r²SCAN+rVV10 gives Pd5As3 (P3121) a net magnetic moment μ of 0.00 μB per atom.

r2SCAN meta-GGA predicts that TiTaCr (C2) has a net magnetic moment μ of 0.00 μB per atom.

r2SCAN meta-GGA predicts that Ba2Ge2Bi (C2/m) has a net magnetic moment μ of 0.00 μB per atom.

r²SCAN+rVV10 gives CaPb3OSe3 (P4/mmm) a net magnetic moment μ of 0.00 μB per atom.

HSE06 hybrid DFT gives Sr2Tc3O8 (Cmmm) a net magnetic moment μ of 0.00 μB per atom.

r²SCAN+rVV10 gives ScMg3TiSb4 (P3) a net magnetic moment μ of 0.00 μB per atom.

r²SCAN+U predicts that ScTiOsO6 (P321) has a net magnetic moment μ of 0.00 μB per atom.

r2SCAN meta-GGA gives HfMnNiZn2Ge4 (Amm2) a net magnetic moment μ of 0.02 μB per atom.

r²SCANh gives SrGa4O7 (P63/m) a net magnetic moment μ of 0.00 μB per atom.

r2SCAN meta-GGA predicts that Cd3NiCr8S16 (Cc) has a net magnetic moment μ of 0.79 μB per atom.

r2SCAN meta-GGA predicts that Mg2ZrO3 (P31m) has a net magnetic moment μ of 0.00 μB per atom.

r²SCAN+U+rVV10 predicts that CrP2O6 (I4/mmm) has a net magnetic moment μ of 0.00 μB per atom.